Computed values

Cd3SSeTe (Imm2) | PET-OMAD-S (machine-learned potential) | bulk modulus 49 GPa
LaGe$_2$TaO$_8$ (I-4m2, tetragonal) | MACE-MPA-0 (machine-learned potential) | bulk modulus 170 GPa
ordered NaMgSb$_{0.25}$P$_{0.75}$ (Cm, monoclinic) | MACE-MPA-0 (machine-learned potential) | bulk modulus 26 GPa
NbIn$_3$N$_4$ (Pm-3m, cubic) | GGA-PBEsol | bulk modulus 195 GPa
Zr$_2$OsCu (P4/mmm, tetragonal) | MACE-MPA-0 (machine-learned potential) | bulk modulus 155 GPa
SiGeN$_2$O (P2$_1$, monoclinic) | MACE-MPA-0 (machine-learned potential) | bulk modulus 92 GPa
ordered LiZn$_{0.25}$Cd$_{0.75}$As (P-43m, cubic) | PET-OMAD-S (machine-learned potential) | bulk modulus 52 GPa
Si4Sn3Ge (P-43m) | PET-OMAD-S (machine-learned potential) | bulk modulus 61 GPa